formula & case & theory & remark & result \\
\hline
protolytic elimination of HCl from GeH2Cl2 + H2 to form GeH3Cl in the gas phase & - & PW6B95-D3(BJ)//ωB97X-D3(BJ) & - & ΔrH(298 K) 60.2 kJ mol⁻¹ \\
gas-phase silylation Sc(acac)3 + SiH4 → Sc(SiH3)(acac)2 + Hacac & Hacac: acetylacetone (enol), acac: acetylacetonate & PW6B95-D3(BJ)//ωB97X-D3(BJ) & not checked against measurements & ΔrH(298 K) 238.7 kJ mol⁻¹ \\
gas-phase protolysis SiH3N(CH3)2 + (CH3)2NNH2 → SiH2(N(CH3)2)(NHN(CH3)2) + H2 & - & PW6B95-D3(BJ)//ωB97X-D3(BJ) & - & ΔrH(298 K) -61.3 kJ mol⁻¹ \\
homogeneous gas reaction W(CH3)6 + SiCl2 → W(SiCl2CH3)(CH3)5 (bond insertion) & - & PBE0-D3(BJ)//ωB97X-D3(BJ) & the same calculation in ωB97M-V missed its lab check on transition metals' reaction enthalpies & ΔrH(298 K) -244.0 kJ mol⁻¹ \\
protolytic elimination of CH4 from AlH(CH3)(OH) + H2O to form AlH(OH)2 in the gas phase & - & CCSD(T)//ωB97X-D3(BJ) & - & ΔrH(298 K) -141.7 kJ mol⁻¹ \\
the gas-phase ligand exchange WH2(O)F2 + SiH4 → WH3(O)F + SiH3F & - & PBE0-D3(BJ)//ωB97X-D3(BJ) & not checked against measurements & ΔrH(298 K) -29.7 kJ mol⁻¹ \\
gas-phase oxidative addition of GeH4 to Rh(Me-amd)(CO)2 to give RhH(Me-amd)(GeH3)(CO)2 & Me-amd: N,N'-dimethylacetamidinate & PW6B95-D3(BJ)//ωB97X-D3(BJ) & the same calculation in ωB97M-V missed its lab check on transition metals' reaction enthalpies & ΔrH(298 K) -5.9 kJ mol⁻¹ \\
SiCl3 + GeH3Cl abstraction channel of the gas-phase SiCl4 + GeH3 reaction & - & PBE0-D3(BJ)//ωB97X-D3(BJ) & - & ΔrH(298 K) 41.3 kJ mol⁻¹ \\
homogeneous gas reaction CuI + SiF2 → Cu(SiF2I) (bond insertion) & - & PW6B95-D3(BJ)//ωB97X-D3(BJ) & the same calculation in ωB97M-V missed its lab check on transition metals' reaction enthalpies; a species has a lower, rearranged form & ΔrH(298 K) -114.6 kJ mol⁻¹ \\
the gas-phase protolysis Al(CH3CH(CH3)O)(CH3)2 + HI → Al(CH3CH(CH3)O)(CH3)I + CH4 & - & ωB97M-V//ωB97X-D3(BJ) & - & ΔrH(298 K) -154.3 kJ mol⁻¹; reaction Gibbs energy ΔrG at 100 °C and 1 bar -146.3 kJ mol⁻¹; reaction Gibbs energy ΔrG at 200 °C and 1 bar -144.1 kJ mol⁻¹; reaction Gibbs energy ΔrG at 300 °C and 1 bar -141.6 kJ mol⁻¹; reaction Gibbs energy ΔrG at 400 °C and 1 bar -139.0 kJ mol⁻¹ \\
the gas-phase protolysis InCp + CH3CH2OH → In(CH3CH2O) + CpH & - & PW6B95-D3(BJ)//ωB97X-D3(BJ) & - & ΔrH(298 K) 76.6 kJ mol⁻¹ \\
Ti(CH3)Cl3 + AlI3 → TiCl3I + Al(CH3)I2 (gas-phase ligand exchange) & - & CCSD(T)//ωB97X-D3(BJ) & not checked against measurements & ΔrH(298 K) -18.2 kJ mol⁻¹ \\
gas-phase reaction Ru(cod)(CO)2 + CH4 → RuH(CH3)(cod)(CO)2 & cod: 1,5-cyclooctadiene & PW6B95-D3(BJ)//ωB97X-D3(BJ) & the same calculation in ωB97M-V missed its lab check on transition metals' reaction enthalpies & ΔrH(298 K) 12.4 kJ mol⁻¹ \\
protolytic elimination of CH3OH from SiH3OCH3 + H2 to form SiH4 in the gas phase & - & PBE0-D3(BJ)//ωB97X-D3(BJ) & - & ΔrH(298 K) 68.3 kJ mol⁻¹ \\
protolytic elimination of HF from HfF4 + CH3CH2OH to form Hf(CH3CH2O)F3 in the gas phase & - & CCSD(T)//ωB97X-D3(BJ) & the same calculation in ωB97M-V missed its lab check on transition metals' reaction enthalpies & ΔrH(298 K) 22.3 kJ mol⁻¹ \\
protonolysis reaction NbI5 + (CH3)2NNH2 → Nb(CH3N(CH3)NH)I4 + HI in the gas phase & - & ωB97M-V//ωB97X-D3(BJ) & this method missed its lab check on transition metals' reaction enthalpies & ΔrH(298 K) -60.9 kJ mol⁻¹; reaction Gibbs energy ΔrG at 100 °C and 1 bar -50.3 kJ mol⁻¹; reaction Gibbs energy ΔrG at 200 °C and 1 bar -47.8 kJ mol⁻¹; reaction Gibbs energy ΔrG at 300 °C and 1 bar -45.6 kJ mol⁻¹; reaction Gibbs energy ΔrG at 400 °C and 1 bar -43.6 kJ mol⁻¹ \\
homogeneous gas reaction Al(CH3)2Cl + Br → Al(CH2)(CH3)Cl + HBr (abstraction by Br) & - & CCSD(T)//ωB97X-D3(BJ) & - & ΔrH(298 K) 45.6 kJ mol⁻¹ \\
protolytic elimination of CH4 from InH(CH3)2 + H2 to form InH2(CH3) in the gas phase & - & PW6B95-D3(BJ)//ωB97X-D3(BJ) & - & ΔrH(298 K) -38.5 kJ mol⁻¹ \\
the gas-phase protolysis Pt(CH3)2(CO)2 + HCOOH → Pt(HCOO)(CH3)(CO)2 + CH4 & - & PBE0-D3(BJ)//ωB97X-D3(BJ) & the same calculation in ωB97M-V missed its lab check on transition metals' reaction enthalpies & ΔrH(298 K) -60.4 kJ mol⁻¹ \\
protolytic elimination of HF from SiF2I2 + HI to form SiFI3 in the gas phase & - & CCSD(T)//ωB97X-D3(BJ) & - & ΔrH(298 K) 67.9 kJ mol⁻¹ \\
gas-phase reaction (C5H5)Rh(CH2CHCHCH2) + CH3SH → Rh(CH2CHCHCH2)(CH3S) + cyclopentadiene & - & PW6B95-D3(BJ)//ωB97X-D3(BJ) & the same calculation in ωB97M-V missed its lab check on transition metals' reaction enthalpies & ΔrH(298 K) 124.3 kJ mol⁻¹ \\
gas-phase abstraction Ir(EtCp)(CO)2 + O → Ir(cyclo[C(CHCH3)CHCHCHCH])(CO)2 + OH & - & PW6B95-D3(BJ)//ωB97X-D3(BJ) & the same calculation in ωB97M-V missed its lab check on transition metals' reaction enthalpies & ΔrH(298 K) -66.1 kJ mol⁻¹ \\
ReF6 + AlI3 → ReF5I + AlFI2 (gas-phase ligand exchange) & - & PW6B95-D3(BJ)//ωB97X-D3(BJ) & not checked against measurements; strong spin-orbit coupling is left out & ΔrH(298 K) -28.1 kJ mol⁻¹ \\
the gas-phase abstraction RhF6 + SiCl3 → RhF5 + SiCl3F & - & ωB97M-V//ωB97X-D3(BJ) & this method missed its lab check on transition metals' reaction enthalpies & ΔrH(298 K) -499.5 kJ mol⁻¹; reaction Gibbs energy ΔrG at 100 °C and 1 bar -505.9 kJ mol⁻¹; reaction Gibbs energy ΔrG at 200 °C and 1 bar -507.5 kJ mol⁻¹; reaction Gibbs energy ΔrG at 300 °C and 1 bar -509.0 kJ mol⁻¹; reaction Gibbs energy ΔrG at 400 °C and 1 bar -510.5 kJ mol⁻¹ \\
protolytic elimination of HF from HfHF3 + H2 to form HfH2F2 in the gas phase & - & ωB97M-V//ωB97X-D3(BJ) & this method missed its lab check on transition metals' reaction enthalpies & ΔrH(298 K) 217.8 kJ mol⁻¹; reaction Gibbs energy ΔrG at 100 °C and 1 bar 208.8 kJ mol⁻¹; reaction Gibbs energy ΔrG at 200 °C and 1 bar 206.6 kJ mol⁻¹; reaction Gibbs energy ΔrG at 300 °C and 1 bar 204.5 kJ mol⁻¹; reaction Gibbs energy ΔrG at 400 °C and 1 bar 202.5 kJ mol⁻¹ \\
homogeneous gas reaction Si(OCH3)4 + Br → Si(OCH2)(OCH3)3 + HBr (abstraction by Br) & - & PBE0-D3(BJ)//ωB97X-D3(BJ) & - & ΔrH(298 K) 32.8 kJ mol⁻¹ \\
gas-phase abstraction Rh(EtCp)(CO)2 + OH → Rh(cyclo[C(CH2CH2)CHCHCHCH])(CO)2 + H2O & - & PBE0-D3(BJ)//ωB97X-D3(BJ) & the same calculation in ωB97M-V missed its lab check on transition metals' reaction enthalpies & ΔrH(298 K) -69.0 kJ mol⁻¹ \\
HfH3Cl + BH3 → HfH4 + BH2Cl (gas-phase ligand exchange) & - & PW6B95-D3(BJ)//ωB97X-D3(BJ) & not checked against measurements & ΔrH(298 K) 123.9 kJ mol⁻¹ \\
bimolecular gas-phase addition step H2S + RuOF4 → Ru(OH)(SH)F4 & - & PBE0-D3(BJ)//ωB97X-D3(BJ) & not checked against measurements; spin-contaminated & ΔrH(298 K) -53.3 kJ mol⁻¹ \\
homogeneous gas-phase silylation step RuOF4 + SiHCl3 → RuO(SiCl3)F3 + HF & - & PBE0-D3(BJ)//ωB97X-D3(BJ) & not checked against measurements; a species has a lower, rearranged form & ΔrH(298 K) -92.6 kJ mol⁻¹ \\
protolytic elimination of HCl from ZrCl4 + PH3 to form Zr(PH2)Cl3 in the gas phase & - & r2SCAN-D4//ωB97X-D3(BJ) & the same calculation in ωB97M-V missed its lab check on transition metals' reaction enthalpies & ΔrH(298 K) 141.8 kJ mol⁻¹ \\
gas-phase Al(CH3CH(CH3)O)(CH3)2 + PH3 → Al(CH3)2(PH2) + CH3CH(CH3)OH & - & r2SCAN-D4//ωB97X-D3(BJ) & - & ΔrH(298 K) 95.7 kJ mol⁻¹ \\